DFT results

When Y2ZrN3 (10-10) (P-3m1) (5.8 Å film) is calculated with GGA-PBEsol, the D(E) averaged from about 0.2 eV below to about 0.2 eV above E_F is 0.309 states/eV per atom.
When a neutral missing selenium atom (v_Se) in W2S3Se (Imm2) (24-atom cell) is calculated with rev-vdW-DF2, the theoretical widest DOS gap near the Fermi level E_F is 0.543 eV and the theoretical energy gap between occupied and unoccupied states is 0.543 eV.
We ran GGA-PBEsol on a neutral missing vanadium atom (Va_V) (14-fold site) in V6Al2C (Immm) (36-atom cell, from the pure elements) and found that its formation energy E_f is 3.3 eV.
When SrGeTeO6 (11-20) (P312) (10.2 Å film) is calculated with TASK, the electron affinity is 3.9 eV.
We ran HSE on V5Sb4 (110) (I4/m) (13.8 Å film) and found that its WF is 4.4 eV.
When Y3RhAl3Sn2 (P31m) is calculated with optB88-vdW, the D(E) averaged from about 0.4 eV below to about 0.4 eV above E_F is 0.350 states/eV per atom.
When a neutral missing aluminum atom (v_Al) (next to 2 N) in Ga3Al3NAs5 (Pm) (24-atom cell, from the pure elements) is calculated with r²SCAN+SOC (remark: doubtful: it includes the strain energy of another functional's geometry), the formation energy E_f is 3.2 eV.
We ran HSE on In2GaAlTe4 (100) (I-42m) (8.3 Å film) and found that its average nearest-neighbor distance is 2.818 Å, its film thickness measured between the outermost atomic centers is 7.127 Å and its shortest interatomic distance is 2.608 Å.
When VRh (Cmmm) is calculated with GGA-PBEsol, the D(E) averaged from about 0.2 eV below to about 0.2 eV above E_F is 0.813 states/eV per atom and the average v_F is 2.740 10⁵ m/s.
When a substitutional lead impurity at the indium site (Pb_In) (site 2 of 2) in In3AlAs4 (R-3m) (1 in 12) is calculated with BEEF-vdW, the D(E) averaged from about 0.4 eV below to about 0.4 eV above E_F is 0.486 states/eV per atom.
We ran r²SCAN on Pd substituting for Au in LaAu2Ge2 (I4/mmm) (1 in 10) and found that its D(E) averaged from about 0.4 eV below to about 0.4 eV above E_F is 0.295 states/eV per atom.
When Ti4Fe2As3 (010) (Amm2) (5.5 Å film) is calculated with r²SCAN+rVV10 (remark: doubtful), the D(E) averaged from about 0.2 eV below to about 0.2 eV above E_F is 0.678 states/eV per atom, the electron spin polarization in an energy window around E_F is -10.28 % and the maximum local spin moment is 3.036 μB.